Ta2W (space group I4/mmm)
functional: r2SCAN
elastic stiffness C11: 350 GPa
elastic stiffness C12: 176 GPa
elastic stiffness C13: 179 GPa
elastic stiffness C33: 339 GPa
elastic stiffness C44: 52.7 GPa
elastic stiffness C66: 47.3 GPa

TaCo5 (space group Cmmm)
functional: r2SCAN
elastic stiffness C44: 151 GPa
elastic stiffness C55: 157 GPa
elastic stiffness C66: 152 GPa

ordered Mg₀.₅Zn₀.₅Ir (space group C2/m, no. 12)
functional: r2SCAN
elastic stiffness C44: 118 GPa
elastic stiffness C55: 82.3 GPa
elastic stiffness C66: 52.9 GPa
elastic stiffness C15: 23.0 GPa
elastic stiffness C25: 42.8 GPa
elastic stiffness C35: -42.4 GPa

Cd₃(BO₃)₂ (space group Pnnm, no. 58)
functional: r2SCAN
elastic stiffness C44: 24.8 GPa
elastic stiffness C55: 46.4 GPa
elastic stiffness C66: 40.7 GPa

Sc₈CoAu₂ (space group C2/m, no. 12)
functional: r2SCAN
elastic stiffness C44: 51.5 GPa
elastic stiffness C55: 25.2 GPa
elastic stiffness C66: 49.6 GPa
elastic stiffness C15: -3.3 GPa
elastic stiffness C25: 3.1 GPa
elastic stiffness C35: -1.3 GPa

IrPdCuSn (space group F-43m)
functional: r2SCAN
remark: elastically unstable
elastic stiffness C11: 144 GPa
elastic stiffness C12: 219 GPa
elastic stiffness C44: 91.1 GPa

C₄H₈Br₄O₂Sn (space group Pbcn, no. 60)
functional: r2SCAN+rVV10
elastic stiffness C44: 9.1 GPa
elastic stiffness C55: 7.2 GPa
elastic stiffness C66: 8.0 GPa

CdAs (space group Pbca, no. 61)
functional: r2SCAN
elastic stiffness C11: 83.9 GPa
elastic stiffness C12: 46.3 GPa
elastic stiffness C13: 38.0 GPa
elastic stiffness C22: 105 GPa
elastic stiffness C23: 40.7 GPa
elastic stiffness C33: 92.0 GPa

C₆H₂O₂F₄ (space group P2₁/c, no. 14)
functional: r2SCAN+rVV10
elastic stiffness C44: 10.8 GPa
elastic stiffness C55: 16.1 GPa
elastic stiffness C66: 8.1 GPa
elastic stiffness C15: 18.2 GPa
elastic stiffness C25: 1.8 GPa
elastic stiffness C35: 10.7 GPa

Y3Rh2AgIn3 (space group P-62m)
functional: r2SCAN
elastic stiffness C11: 131 GPa
elastic stiffness C12: 76.4 GPa
elastic stiffness C13: 82.3 GPa
elastic stiffness C33: 112 GPa
elastic stiffness C44: 52.2 GPa

Y₄GaN₃ (space group P6₃/mmc, no. 194)
functional: r2SCAN
elastic stiffness C11: 244 GPa
elastic stiffness C12: 71.6 GPa
elastic stiffness C13: 61.9 GPa
elastic stiffness C33: 228 GPa
elastic stiffness C44: 80.1 GPa

La₂ScAlO (space group P4/mmm, no. 123)
functional: r2SCAN
elastic stiffness C11: 137 GPa
elastic stiffness C12: 7.2 GPa
elastic stiffness C13: 62.7 GPa
elastic stiffness C33: 133 GPa
elastic stiffness C44: 49.8 GPa
elastic stiffness C66: 15.7 GPa

Sc₃Au₄Zn₂Ga₂ (space group P3̄m1, no. 164)
functional: r2SCAN
remark: elastically unstable
elastic stiffness C11: 180 GPa
elastic stiffness C12: 99.0 GPa
elastic stiffness C13: 72.5 GPa
elastic stiffness C33: 89.4 GPa
elastic stiffness C44: -24.9 GPa
elastic stiffness C14: -1.6 GPa

Mg₂Ir₂B (space group Cmmm, no. 65)
functional: r2SCAN
remark: elastically unstable
elastic stiffness C44: -27.0 GPa
elastic stiffness C55: 95.6 GPa
elastic stiffness C66: 12.8 GPa

Ni₂Au₃Zn₄ (space group C2/m, no. 12)
functional: r2SCAN
elastic stiffness C11: 192 GPa
elastic stiffness C12: 145 GPa
elastic stiffness C13: 120 GPa
elastic stiffness C22: 180 GPa
elastic stiffness C23: 131 GPa
elastic stiffness C33: 174 GPa

C7H2BrF4NO (space group P-1)
functional: r2SCAN+rVV10
elastic stiffness C24: -2.7 GPa
elastic stiffness C25: -1.1 GPa
elastic stiffness C26: 6.6 GPa
elastic stiffness C34: -4.4 GPa
elastic stiffness C35: 18.6 GPa
elastic stiffness C36: 0.4 GPa